Calculated properties

Within LAK on r²SCAN geometries, hexagonal GaN (P63mc) in which Zn substitutes for 2.08% of the Ga (dopant concentration 9.2×10²⁰ cm⁻³) (without spin-orbit coupling, periodic arrangement of neutral dopant atoms, undoped bulk r2SCAN cell dimensions) (remark: not checked against measurements) is found to have a band velocity relative to the undoped band's (corrected for the array's band folding, at the Fermi surface) of 0.88, a spectral weight kept by the unfolded band (at the Fermi surface) of 73 %, a share of the band on Zn (at the Fermi surface) of 6.5 % and a share of the band on the replaced atom before doping (at the Fermi surface) of 0.5 %.
Within TASK on r²SCAN geometries, Si (Fd-3m) with In on 0.463% of the Si sites (2.3×10²⁰ cm⁻³) (periodic array of neutral dopants, at the undoped r2SCAN lattice, no spin-orbit coupling) (remark: not checked against measurements) is found to have a band velocity relative to the undoped band's (corrected for the array's band folding, at the Fermi surface) of 0.91, a spectral weight kept by the unfolded band (at the Fermi surface) of 75 %, a share of the band on In (at the Fermi surface) of 6.0 % and a share of the band on the replaced atom before doping (at the Fermi surface) of 0.5 %.
Se-doped InGaZnO4 (R3m, 2.78% of O sites substituted, 1.4×10²¹ cm⁻³) (crystal with Ga and Zn in separate layers, periodic array of neutral dopants, site beside 1 Ga and 3 Zn, at the undoped r2SCAN lattice, site symmetry m, no spin-orbit coupling) was studied in TASK on r²SCAN geometries (remark: not checked against measurements; another form is close in energy, and other methods may prefer it), where its band velocity relative to the undoped band's (corrected for the array's band folding, conduction band, at the level that one electron per dopant would reach) equals 1.01, its spectral weight kept by the unfolded band (conduction band, at the level that one electron per dopant would reach) equals 96 %, its share of the band on Se (conduction band, at the level that one electron per dopant would reach) equals 1.5 % and its share of the band on the replaced atom before doping (conduction band, at the level that one electron per dopant would reach) equals 1.1 %.
Within DFT-r2SCAN, SiGe (space group F-43m) doped with Al to 1.5×10²¹ cm⁻³ (6.25% substitution of Si) (neutral dopants arranged periodically in an ordered alloy, fixed undoped r2SCAN cell, without spin-orbit interaction) (remark: not checked against measurements) is found to have a band velocity relative to the undoped band's (corrected for the array's band folding, at the Fermi surface) of 0.98, a spectral weight kept by the unfolded band (at the Fermi surface) of 83 %, a share of the band on Al (at the Fermi surface) of 4.5 % and a share of the band on the replaced atom before doping (at the Fermi surface) of 2.5 %.
Sn-doped InGaZnO4 (R3m, 11.1% of Ga sites substituted, 1.4×10²¹ cm⁻³) (Ga and Zn ordered into separate layers, periodic impurities in the neutral charge state, lattice vectors from r2SCAN before doping, SOC off) was studied in TASK on r²SCAN geometries (remark: not checked against measurements), where its band velocity relative to the undoped band's (corrected for the array's band folding, at the Fermi surface) equals 0.98, its spectral weight kept by the unfolded band (at the Fermi surface) equals 83 %, its share of the band on Sn (at the Fermi surface) equals 11 % and its share of the band on the replaced atom before doping (at the Fermi surface) equals 2.1 %.
germanium (space group Fd-3m) substitutionally doped with arsenic to 6.8×10²⁰ atoms/cm³ (1.56 atomic percent) (periodic dopants in the neutral charge state, undoped r2SCAN lattice vectors, spin-orbit effects omitted, bottom of the conduction band taken at L) was studied in DFT-r2SCAN (remark: not checked against measurements), where its band velocity relative to the undoped band's (corrected for the array's band folding, at the Fermi surface) equals 0.96, its spectral weight kept by the unfolded band (at the Fermi surface) equals 87 %, its share of the band on As (at the Fermi surface) equals 6.3 % and its share of the band on the replaced atom before doping (at the Fermi surface) equals 1.6 %.
Within LAK on r²SCAN geometries, Si3Ge:As (P-4m2, 12.5% of Ge sites, [As] = 1.5×10²¹ cm⁻³) (neutral dopants arranged periodically in an ordered alloy, fixed undoped r2SCAN cell, without spin-orbit interaction) (remark: not checked against measurements) is found to have a band velocity relative to the undoped band's (corrected for the array's band folding, at the Fermi surface) of 1, a spectral weight kept by the unfolded band (at the Fermi surface) of 93 %, a share of the band on As (at the Fermi surface) of 8.3 % and a share of the band on the replaced atom before doping (at the Fermi surface) of 4.4 %.
Within TASK on r²SCAN geometries, SiGe (F-43m) with Sn replacing 3.12% of the Si atoms (7.3×10²⁰ cm⁻³) (neutral dopants arranged periodically in an ordered alloy, fixed undoped r2SCAN cell, without spin-orbit interaction) (remark: not checked against measurements) is found to have a band velocity relative to the undoped band's (corrected for the array's band folding, conduction band, at the level that one electron per dopant would reach) of 1, a spectral weight kept by the unfolded band (conduction band, at the level that one electron per dopant would reach) of 96 %, a share of the band on Sn (conduction band, at the level that one electron per dopant would reach) of 1.6 % and a share of the band on the replaced atom before doping (conduction band, at the level that one electron per dopant would reach) of 1.5 %.
Within TASK on r²SCAN geometries, Cl-doped In2O3 (Ia-3, 4.17% of O sites substituted, 1.9×10²¹ cm⁻³) (without spin-orbit coupling, periodic arrangement of neutral dopant atoms, undoped bulk r2SCAN cell dimensions) (remark: not checked against measurements) is found to have a band velocity relative to the undoped band's (corrected for the array's band folding, at the Fermi surface) of 0.99, a spectral weight kept by the unfolded band (at the Fermi surface) of 95 %, a share of the band on Cl (at the Fermi surface) of 1.8 % and a share of the band on the replaced atom before doping (at the Fermi surface) of 1.9 %.
Within HSE06 on r²SCAN geometries, silicon (space group Fd-3m) substitutionally doped with arsenic to 7.7×10²⁰ atoms/cm³ (1.56 atomic percent) (without spin-orbit coupling, periodic arrangement of neutral dopant atoms, undoped bulk r2SCAN cell dimensions) (remark: not checked against measurements) is found to have a band velocity relative to the undoped band's (corrected for the array's band folding, at the Fermi surface) of 0.99, a spectral weight kept by the unfolded band (at the Fermi surface) of 81 %, a share of the band on As (at the Fermi surface) of 5.8 % and a share of the band on the replaced atom before doping (at the Fermi surface) of 1.6 %.
Within DFT-r2SCAN, GaAs (F-43m) with C replacing 3.7% of the As atoms (8.1×10²⁰ cm⁻³) (without spin-orbit coupling, periodic arrangement of neutral dopant atoms, undoped bulk r2SCAN cell dimensions) (remark: not checked against measurements) is found to have a band velocity relative to the undoped band's (corrected for the array's band folding, at the Fermi surface) of 0.97, a spectral weight kept by the unfolded band (at the Fermi surface) of 97 %, a share of the band on C (at the Fermi surface) of 1.8 % and a share of the band on the replaced atom before doping (at the Fermi surface) of 2.7 %.
Within HSE06 on r²SCAN geometries, Bi-substituted 3C-SiC (F-43m) at a doping level of 3.0×10²¹ atoms/cm³ (6.25% of C lattice positions) (without spin-orbit coupling, periodic arrangement of neutral dopant atoms, undoped bulk r2SCAN cell dimensions) (remark: not checked against measurements; its carriers are neither clearly free nor bound) is found to have a band velocity relative to the undoped band's (corrected for the array's band folding, conduction band, at the level that one electron per dopant would reach) of 1.1, a spectral weight kept by the unfolded band (conduction band, at the level that one electron per dopant would reach) of 64 %, a share of the band on Bi (conduction band, at the level that one electron per dopant would reach) of 9.7 % and a share of the band on the replaced atom before doping (conduction band, at the level that one electron per dopant would reach) of 1.5 %.
Within TASK on r²SCAN geometries, SiGe (F-43m) with B on 3.12% of the Si sites (7.3×10²⁰ cm⁻³) (ordered alloy, periodic array of neutral dopants, at the undoped r2SCAN lattice, no spin-orbit coupling) (remark: not checked against measurements) is found to have a band velocity relative to the undoped band's (corrected for the array's band folding, at the Fermi surface) of 1, a spectral weight kept by the unfolded band (at the Fermi surface) of 99 %, a share of the band on B (at the Fermi surface) of 1.7 % and a share of the band on the replaced atom before doping (at the Fermi surface) of 1.2 %.
GaAs (F-43m) with N replacing 1.56% of the As atoms (3.4×10²⁰ cm⁻³) (without spin-orbit coupling, periodic arrangement of neutral dopant atoms, undoped bulk r2SCAN cell dimensions) was studied in LAK on r²SCAN geometries (remark: not checked against measurements), where its band velocity relative to the undoped band's (corrected for the array's band folding, conduction band, at the level that one electron per dopant would reach) equals 0.96, its spectral weight kept by the unfolded band (conduction band, at the level that one electron per dopant would reach) equals 95 %, its share of the band on N (conduction band, at the level that one electron per dopant would reach) equals 2.1 % and its share of the band on the replaced atom before doping (conduction band, at the level that one electron per dopant would reach) equals 0.6 %.
P-substituted 3C-SiC (F-43m) at a doping level of 1.8×10²¹ atoms/cm³ (3.7% of C lattice positions) (without spin-orbit coupling, periodic arrangement of neutral dopant atoms, undoped bulk r2SCAN cell dimensions) was studied in HSE06 on r²SCAN geometries (remark: not checked against measurements), where its band velocity relative to the undoped band's (corrected for the array's band folding, at the Fermi surface) equals 1.01, its spectral weight kept by the unfolded band (at the Fermi surface) equals 96 %, its share of the band on P (at the Fermi surface) equals 3.6 % and its share of the band on the replaced atom before doping (at the Fermi surface) equals 1.2 %.
Within TASK on r²SCAN geometries, InP (F-43m) with Si replacing 1.56% of the In atoms (3.1×10²⁰ cm⁻³) (neutral dopants in a periodic supercell, lattice constants fixed at the undoped r2SCAN+rVV10 values, without SOC) (remark: not checked against measurements; the band is ill-defined at some k-points) is found to have a band velocity relative to the undoped band's (corrected for the array's band folding, at the Fermi surface) of 0.91, a spectral weight kept by the unfolded band (at the Fermi surface) of 87 %, a share of the band on Si (at the Fermi surface) of 3.0 % and a share of the band on the replaced atom before doping (at the Fermi surface) of 0.8 %.
Within LAK on r²SCAN geometries, SnO2 (P42/mnm) with Ta on 3.12% of the Sn sites (8.6×10²⁰ cm⁻³) (periodic array of neutral dopants, at the undoped r2SCAN lattice, no spin-orbit coupling) (remark: not checked against measurements) is found to have a band velocity relative to the undoped band's (corrected for the array's band folding, at the Fermi surface) of 0.97, a spectral weight kept by the unfolded band (at the Fermi surface) of 96 %, a share of the band on Ta (at the Fermi surface) of 0.6 % and a share of the band on the replaced atom before doping (at the Fermi surface) of 1.8 %.
Within HSE06 on r²SCAN geometries, germanium (space group Fd-3m) substitutionally doped with silicon to 8.1×10²⁰ atoms/cm³ (1.85 atomic percent) (periodic dopants in the neutral charge state, undoped r2SCAN lattice vectors, spin-orbit effects omitted, bottom of the conduction band taken at L) (remark: not checked against measurements) is found to have a band velocity relative to the undoped band's (corrected for the array's band folding, conduction band, at the level that one electron per dopant would reach) of 0.99, a spectral weight kept by the unfolded band (conduction band, at the level that one electron per dopant would reach) of 100 %, a share of the band on Si (conduction band, at the level that one electron per dopant would reach) of 1.7 % and a share of the band on the replaced atom before doping (conduction band, at the level that one electron per dopant would reach) of 1.9 %.
Within LAK on r²SCAN geometries, SiGe (F-43m) with Bi replacing 3.7% of the Ge atoms (8.7×10²⁰ cm⁻³) (neutral dopants arranged periodically in an ordered alloy, fixed undoped r2SCAN cell, without spin-orbit interaction) (remark: not checked against measurements) is found to have a band velocity relative to the undoped band's (corrected for the array's band folding, at the Fermi surface) of 0.99, a spectral weight kept by the unfolded band (at the Fermi surface) of 92 %, a share of the band on Bi (at the Fermi surface) of 6.5 % and a share of the band on the replaced atom before doping (at the Fermi surface) of 2.0 %.
Within DFT-r2SCAN, InAs (space group F-43m) doped with Bi to 1.1×10²¹ cm⁻³ (6.25% substitution of As) (neutral dopants in a periodic supercell, lattice constants fixed at the undoped r2SCAN+rVV10 values, without SOC) (remark: not checked against measurements) is found to have a band velocity relative to the undoped band's (corrected for the array's band folding, conduction band, at the level that one electron per dopant would reach) of 1, a spectral weight kept by the unfolded band (conduction band, at the level that one electron per dopant would reach) of 95 %, a share of the band on Bi (conduction band, at the level that one electron per dopant would reach) of 2.2 % and a share of the band on the replaced atom before doping (conduction band, at the level that one electron per dopant would reach) of 2.8 %.
germanium (space group Fd-3m) substitutionally doped with tin to 6.8×10²⁰ atoms/cm³ (1.56 atomic percent) (periodic dopants in the neutral charge state, undoped r2SCAN lattice vectors, spin-orbit effects omitted, bottom of the conduction band taken at L) was studied in HSE06 on r²SCAN geometries (remark: not checked against measurements), where its band velocity relative to the undoped band's (corrected for the array's band folding, conduction band, at the level that one electron per dopant would reach) equals 1, its spectral weight kept by the unfolded band (conduction band, at the level that one electron per dopant would reach) equals 98 %, its share of the band on Sn (conduction band, at the level that one electron per dopant would reach) equals 0.8 % and its share of the band on the replaced atom before doping (conduction band, at the level that one electron per dopant would reach) equals 1.6 %.
Al-substituted 3C-SiC (F-43m) at a doping level of 1.5×10²¹ atoms/cm³ (3.12% of C lattice positions) (without spin-orbit coupling, periodic arrangement of neutral dopant atoms, undoped bulk r2SCAN cell dimensions) was studied in TASK on r²SCAN geometries (remark: not checked against measurements), where its band velocity relative to the undoped band's (corrected for the array's band folding, valence band, at the level that one hole per dopant would reach) equals 0.93, its spectral weight kept by the unfolded band (valence band, at the level that one hole per dopant would reach) equals 66 %, its share of the band on Al (valence band, at the level that one hole per dopant would reach) equals 0.7 % and its share of the band on the replaced atom before doping (valence band, at the level that one hole per dopant would reach) equals 2.3 %.
R3m-structured InGaZnO4 with 7.7×10²⁰ Sb atoms per cubic centimeter in place of 6.25% of its In atoms (Ga and Zn ordered into separate layers, periodic impurities in the neutral charge state, lattice vectors from r2SCAN before doping, SOC off) was studied in LAK on r²SCAN geometries (remark: not checked against measurements), where its band velocity relative to the undoped band's (corrected for the array's band folding, conduction band, at the level that one electron per dopant would reach) equals 0.98, its spectral weight kept by the unfolded band (conduction band, at the level that one electron per dopant would reach) equals 80 %, its share of the band on Sb (conduction band, at the level that one electron per dopant would reach) equals 3.7 % and its share of the band on the replaced atom before doping (conduction band, at the level that one electron per dopant would reach) equals 1.8 %.
Ga-site-doped GaN (P63mc, [Mg]/([Mg]+[Ga]) = 2.78%, N_Mg = 1.2×10²¹ cm⁻³) (without spin-orbit coupling, periodic arrangement of neutral dopant atoms, undoped bulk r2SCAN cell dimensions) was studied in DFT-r2SCAN (remark: not checked against measurements), where its band velocity relative to the undoped band's (corrected for the array's band folding, at the Fermi surface) equals 0.90, its spectral weight kept by the unfolded band (at the Fermi surface) equals 82 %, its share of the band on Mg (at the Fermi surface) equals 0.8 % and its share of the band on the replaced atom before doping (at the Fermi surface) equals 0.6 %.
SnO2 (P42/mnm) with H on 1.56% of the O sites (8.6×10²⁰ cm⁻³) (periodic array of neutral dopants, at the undoped r2SCAN lattice, no spin-orbit coupling) was studied in DFT-r2SCAN (remark: not checked against measurements), where its band velocity relative to the undoped band's (corrected for the array's band folding, at the Fermi surface) equals 0.85, its spectral weight kept by the unfolded band (at the Fermi surface) equals 86 %, its share of the band on H (at the Fermi surface) equals 0.6 % and its share of the band on the replaced atom before doping (at the Fermi surface) equals 0.7 %.
WS2 (2H polytype, P63/mmc) containing 7.7×10²⁰ V atoms per cm³ on 4.17% of its W lattice sites (bulk layered host at its undoped r2SCAN+rVV10 lattice constants, regularly spaced neutral dopants, without spin-orbit effects) was studied in TASK on r²SCAN+rVV10 geometries (remark: not checked against measurements), where its band velocity relative to the undoped band's (corrected for the array's band folding, at the Fermi surface) equals 0.97, its spectral weight kept by the unfolded band (at the Fermi surface) equals 86 %, its share of the band on V (at the Fermi surface) equals 12 % and its share of the band on the replaced atom before doping (at the Fermi surface) equals 2.8 %.
Hf-doped β-Ga2O3 (C2/m, 8.33% of Ga sites substituted, 3.2×10²¹ cm⁻³) (periodic supercell, dopant charge state q = 0, site next to 6 O, undoped r2SCAN cell parameters, SOC not included) was studied in DFT-r2SCAN (remark: not checked against measurements), where its band velocity relative to the undoped band's (corrected for the array's band folding, at the Fermi surface) equals 0.94, its spectral weight kept by the unfolded band (at the Fermi surface) equals 91 %, its share of the band on Hf (at the Fermi surface) equals 4.5 % and its share of the band on the replaced atom before doping (at the Fermi surface) equals 4.0 %.
SiGe (space group F-43m) doped with Tl to 1.5×10²¹ cm⁻³ (6.25% substitution of Si) (neutral dopants arranged periodically in an ordered alloy, fixed undoped r2SCAN cell, without spin-orbit interaction) was studied in LAK on r²SCAN geometries (remark: not checked against measurements; the mass is rough, as the band is strongly mixed), where its band velocity relative to the undoped band's (corrected for the array's band folding, at the Fermi surface) equals 0.96.
P-substituted 3C-SiC (F-43m) at a doping level of 1.8×10²¹ atoms/cm³ (3.7% of Si lattice positions) (without spin-orbit coupling, periodic arrangement of neutral dopant atoms, undoped bulk r2SCAN cell dimensions) was studied in HSE06 on r²SCAN geometries (remark: not checked against measurements), where its band velocity relative to the undoped band's (corrected for the array's band folding, at the Fermi surface) equals 1.01, its spectral weight kept by the unfolded band (at the Fermi surface) equals 99 %, its share of the band on P (at the Fermi surface) equals 5.6 % and its share of the band on the replaced atom before doping (at the Fermi surface) equals 2.5 %.
Within DFT-r2SCAN, phosphorus-doped 4H-SiC (P6_3mc) containing 3.0×10²¹ cm⁻³ of substitutional P_Si (6.25% of that sublattice) (charge-neutral periodic doping, quasicubic site bonded to 4 carbon atoms, cell fixed to the undoped r2SCAN lattice, dopant site symmetry 3m, no spin-orbit interaction) (remark: not checked against measurements; another form is close in energy, and other methods may prefer it) is found to have a band velocity relative to the undoped band's (corrected for the array's band folding, at the Fermi surface) of 0.98, a spectral weight kept by the unfolded band (at the Fermi surface) of 86 %, a share of the band on P (at the Fermi surface) of 17 % and a share of the band on the replaced atom before doping (at the Fermi surface) of 4.5 %.
boron-doped 4H-SiC (P6_3mc) containing 1.3×10²¹ cm⁻³ of substitutional B_Si (2.78% of that sublattice) (periodic supercell, dopant charge state q = 0, h site next to 4 C, undoped r2SCAN cell parameters, site point group 3m, SOC not included) was studied in HSE06 on r²SCAN geometries (remark: not checked against measurements; another form is close in energy, and other methods may prefer it), where its band velocity relative to the undoped band's (corrected for the array's band folding, at the Fermi surface) equals 1.07, its spectral weight kept by the unfolded band (at the Fermi surface) equals 89 %, its share of the band on B (at the Fermi surface) equals 2.1 % and its share of the band on the replaced atom before doping (at the Fermi surface) equals 0.7 %.
Within LAK on r²SCAN+rVV10 geometries, 2H-MoSe2 (P63/mmc) with Br on 1.56% of the Se sites (5.0×10²⁰ cm⁻³) (bulk layered crystal, periodic array of neutral dopants, at the undoped r2SCAN+rVV10 lattice, no spin-orbit coupling) (remark: not checked against measurements; the mass is rough, as the band is strongly mixed) is found to have a band velocity relative to the undoped band's (corrected for the array's band folding, at the Fermi surface) of 0.89.